Calculated properties

TiSnSSe3, sheet
functional: LDA
remark: doubtful: it includes the strain energy of another functional's geometry
ΔE_f: -0.7 eV per atom

cubic CoCu4Hf (F-43m, #216)
functional: MS1
remark: doubtful: it includes the strain energy of another functional's geometry
ΔE_f: -0.2 eV per atom

Ta3Nb2Rh (P4/mmm), +1.5% biaxial strain in the (001) plane
functional: GAM
density of states within about 0.2 eV of the Fermi energy: 0.881 states/eV per atom

rhombohedral Cd3HgS8Zn4 (R3m, #160)
functional: PET-OMat-S (machine-learned potential)
remark: without LO-TO splitting
maximum zone-center phonon frequency (no LO-TO splitting): 320 1/cm

CaAs2O4 (I4/mmm)
functional: SCAN
harmonic mean of the directional hole effective masses: 0.504 m0

trigonal BaO6RhTe (P312, #149)
functional: r2SCAN
magnetization M: 0.1 μB/atom

delta′-niobium mononitride (P63/mmc, #194), +1.12% shear strain between [0001] and [1-100]
functional: optB88-vdW
density of states within about 0.2 eV of the Fermi energy: 0.208 states/eV per atom
Fermi velocity averaged over the Fermi surface: 4.339 10⁵ m/s
strain energy per atom: 0.832 meV atom⁻¹
shear stress component: 2.217 GPa

tetragonal CsCu2P (I41/amd, #141)
functional: r2SCAN
average volume per atom: 30 A^3/atom